DFT results

BeZn$_{3}$Se$_{4}$ (beryllium zinc selenide) in P$\bar{4}$3m, no. 215 was studied in LDA, where its bulk modulus K equals 74 GPa.

Within r2SCAN, intermetallic WMoIrCu in Pmm2, no. 25 is found to have a bulk modulus K of 290 GPa.

Within PET-OMAD-S (machine-learned potential), TaSiC$_{2}$ in P$\bar{4}$m2, no. 115 is found to have a bulk modulus K of 204 GPa.

Within MACE-MPA-0 (machine-learned potential), ScSe in Fm-3m (on the lattice of ScS) is found to have a bulk modulus K of 163 GPa.

TaVN (tantalum vanadium nitride) in P3m1, no. 156 was studied in r2SCAN, where its bulk modulus K equals 267 GPa.

Within r2SCAN, intermetallic TaPt$_{2}$Al in P4/mmm, no. 123 is found to have a bulk modulus K of 233 GPa.

intermetallic TiCoBi in F$\bar{4}$3m, no. 216 was studied in LDA, where its bulk modulus K equals 148 GPa.

delafossite CuInO$_{2}$ in R$\bar{3}$m, no. 166 was studied in PET-OMAD-S (machine-learned potential), where its bulk modulus K equals 132 GPa.

Within PBEsol, intermetallic MgAuSn in P6$_{3}$mc, no. 186 is found to have a bulk modulus K of 66 GPa.

Within PBEsol, galena (PbS) in Fm$\bar{3}$m, no. 225 is found to have a bulk modulus K of 60 GPa. As measured, it has a bulk modulus of 58.6 GPa (galena, 298 K, adiabatic, from single-crystal constants).

Within PBEsol, NaP$_{3}$ (sodium phosphide) in R$\bar{3}$m, no. 166 is found to have a bulk modulus K of 13 GPa.

Within PBEsol, B$_{2}$NP in P3m1, no. 156 is found to have a bulk modulus K of 224 GPa.